DFT results

Within PBEsol+D3, the rubidium strontium chloride RbSrCl3 [R-3, no. 148] (remark: doubtful: it includes the strain energy of another functional's geometry) is found to have a ΔE_f of -2.6 eV/atom.
Cu3TaS3Te [R3m, no. 160] was studied in SCAN, where its directionally averaged hole effective mass (harmonic mean) equals 0.642 m₀.
Within PET-MAD-S 1.6 (machine-learned potential), the La-Cu-Cd compound La3Cu2Cd4 [C2/m, no. 12] is found to have a ΔE_f of -0.3 eV/atom.
Within HSE06, the niobium chromium aluminum carbide Nb3CrAl2C2 [P3m1, no. 156] is found to have a bulk modulus K of 191 GPa.
the Fe-Pt-Pd compound Fe3PtPd4 [Pmmm, no. 47] was studied in EAM (force field), where its lowest zone-centre optic mode frequency (negative when imaginary) equals 62.82 cm^-1.
C4H3BrN2 [P21/c, no. 14] (at 3 GPa) was studied in HSE06+D3(BJ), where its theoretical minimum direct energy gap equals 4.327 eV.
BaSrZrMnO6 [F-43m, no. 216] (spins up-up-down) was studied in PBEsol, where its average nearest-neighbour interatomic distance equals 2.100 Å.
Within r2SCAN, the Co-In compound CoIn3 [P42/mnm, no. 136] (remark: doubtful: the average over energy may be far from the value at the Fermi level itself, and can even change the other way) is found to have a N(E) within ~0.4 eV of E_F of 0.412 states/eV per atom.
Within r2SCAN, the Ni-Al compound Ni2Al [I4/mmm, no. 139] is found to have a bulk modulus K of 190 GPa.
Within PBEsol, Ir5Pd [P-3m1] is found to have a cell volume per atom of 14 Å³/atom.
Within PBEsol, Bi2InGaC2O2 [P3m1] is found to have a Debye temperature from elastic constants of 322.2 K.
the Au-In-Sn compound Au8InSn2 [C2/m, no. 12] was studied in HSE06, where its N(E) within ~0.4 eV of E_F equals 0.271 states/eV per atom.
Within HSE06, the tin bismuth scandium selenide Sn2BiScSe5 [Cmc21, no. 36] is found to have a theoretical bandgap of 0.0 eV.
Within HSE06, Ag2HgSiSe3Te [Cm, no. 8] (-0.75% biaxial strain in the (010) plane) is found to have a length of lattice vector a of 8.437 Å, a lattice parameter b of 8.438 Å, a c-axis lattice parameter of 7.364 Å, a mass density of 6.187 g/cc, an average nearest-neighbour interatomic distance of 2.455 Å and a distance from selenium to the closest atom in its first coordination shell of 2.282 Å.
Within PBEsol, Hf2ZrN2 [R3m] (at 2.5 GPa) is found to have a reflectance R at λ = 589 nm of 55.23 %, an optical constant n at 589 nm of 2.687, an Im(ñ) at 589 nm of 3.227, an optical constant n at 193 nm of 2.276 and an Im(ñ) at 193 nm of 1.861.
Within MACE-MPA-0 (machine-learned potential), the Au-Ag-In compound Au7Ag2In2 [C2/m, no. 12] (+0.5% uniaxial strain along [001]) is found to have an E(ε) − E(0) of 0.069 meV per atom and a stress along the uniaxial loading direction (positive for tension) of 0.223 GPa.